DFT results

When intermetallic Ru₄IrCu₃Al₆ [Amm2] (+1% (001) biaxial strain) is calculated with r2SCAN, the near-Fermi-level density of states (DOS, window half-width ≈ 0.4 eV) is 0.462 states/eV per atom, the total energy per atom referenced to zero strain is 3.002 meV/atom and the ⟨σ_∥⟩ (tension positive) is 3.641 GPa.

When titanium niobium chromium nitride (Ti₂Nb₃CrN₆) [P3m1] is calculated with PBE, the near-Fermi-level density of states (DOS, window half-width ≈ 0.4 eV) is 0.422 states/eV per atom, the spin polarization near the Fermi level is -2.34 % and the largest local spin magnetic moment μ_spin is 2.112 Bohr magnetons.

When Mn6FeNi7 [P4/mmm] (-1.5% biaxial strain in the (001) plane) is calculated with PW91, the near-Fermi-level density of states (DOS, window half-width ≈ 0.4 eV) is 0.779 states/eV per atom, the spin polarization near the Fermi level is -53.27 % and the largest local spin magnetic moment μ_spin is 3.664 Bohr magnetons.

When Fe2SeTe [C222] is calculated with PBEsol, the near-Fermi-level density of states (DOS, window half-width ≈ 0.4 eV) is 1.290 states/eV per atom and the largest local spin magnetic moment μ_spin is 2.429 Bohr magnetons.

We ran PBEsol on cadmium chromium oxide (Cd₂CrO₄) [Fmmm] (remark: not the ground state; doubtful) and found that its near-Fermi-level density of states (DOS, window half-width ≈ 0.4 eV) is 0.406 states/eV per atom.

When InAl₅N₅P [P3m1] is calculated with r2SCAN, the near-Fermi-level density of states (DOS, window half-width ≈ 0.4 eV) is 0.040 states/eV per atom.

When silver indium iron oxide (AgInFe₄O₈) [F-43m] is calculated with PBE (remark: not the ground state; doubtful: the average over energy may be far from the value at the Fermi level itself, and can even change the other way), the near-Fermi-level density of states (DOS, window half-width ≈ 0.4 eV) is 0.761 states/eV per atom and the spin polarization near the Fermi level is -0.96 %.

We ran PBEsol on Hf₃W₃Si₂C₄ [P3m1] and found that its near-Fermi-level density of states (DOS, window half-width ≈ 0.4 eV) is 0.445 states/eV per atom.

When cobalt nickel silicide (CoNi₃Si₈) [Cmmm] is calculated with LDA, the near-Fermi-level density of states (DOS, window half-width ≈ 0.4 eV) is 0.200 states/eV per atom.

We ran PBE on Nb2CN [Imma] (-1% uniaxial strain along [100]) and found that its near-Fermi-level density of states (DOS, window half-width ≈ 0.4 eV) is 0.424 states/eV per atom, its total energy per atom referenced to zero strain is 1.416 meV/atom and its applied uniaxial stress (σ > 0 for tension) is -5.415 GPa.

When tungsten molybdenum tantalum sulfide (WMoTa₂S₈) [P3m1] is calculated with LDA, the near-Fermi-level density of states (DOS, window half-width ≈ 0.4 eV) is 0.320 states/eV per atom.

When intermetallic NbAl₅ [R-3c] is calculated with PBEsol, the near-Fermi-level density of states (DOS, window half-width ≈ 0.4 eV) is 0.295 states/eV per atom.